Computed values

Crystal; System; Method; Remark; Result
α-cristobalite SiO2(101) with 4.9 single silanols per nm²; band of the umbrella of CH3 bonded to Si (3 modes per cell) at the reacting site before the step O-SiMe3* + Al2Me6 → O-Al2Me5* + SiMe4 (earlier: SiMe3(NMe2) binds at O-H and loses NMe2 as HNMe2), 1.6 nm² cell; rev-vdW-DF2; not checked against measurements; IR band intensity per simulation cell (electric field along the surface normal) 19 km/mol
pristine (-111) facet of m-HfO2; "surface Hf atom (bonded to 6 O, and to O of the adsorbate; 0.9 Å below the adsorbate-free surface's top heavy atom; one of 2 alike) beside intact adsorbed CoCp(CO)2, adsorbate coverage of 0.76 per nm²"; r²SCAN ΔSCF on r²SCAN+rVV10 geometries; "its lab check passed, but had no case like this; less sure, as electrons probably drifted into a level that the hole pulls down; less sure for a transition metal in a compound"; "Hf 4f7/2 binding energy shift relative to the substrate peak 0.03 eV; Hf 4f7/2 XPS shift due to final-state effects, measured from the substrate's own peak 0.02 eV"